DFT results

Formula & System & Method & Remark & Result \\
\hline
a free-standing (111) film of 5 cation layers cut from monoclinic (P21/c) Hf0.5Zr0.5O2 & Hf and Zr in alternate planes, with 1 × (3 O replaced by 2 N) on each face per 49 Å² cell & r2SCAN+rVV10 & not checked against measurements & average bond length d_avg of N coordinated to 4 metal atoms at the surface with lower E_vac 2.14 Å; avg. N Bader charge (bound to 4 cations, lower-E_vac face) -1.70 e; average bond length d_avg of O coordinated to 2 metal atoms at the surface with lower E_vac 2.05 Å; avg. O Bader charge (bound to 2 cations, lower-E_vac face) -1.32 e; average bond length d_avg of O coordinated to 3 metal atoms at the surface with lower E_vac 2.18 Å; avg. O Bader charge (bound to 3 cations, lower-E_vac face) -1.35 e \\
vacuum-separated HfO₂ (110) slab containing 8 cation layers and constructed from the monoclinic structure (space group P21/c) & NH substituted for O on both faces, 3 per face per 38 Å² cell & r2SCAN+rVV10 & not checked against measurements & mean bond length of N bound to 4 cations (inside the film) 2.12 Å; mean Bader charge of N bound to 4 cations (inside the film) -1.68 e \\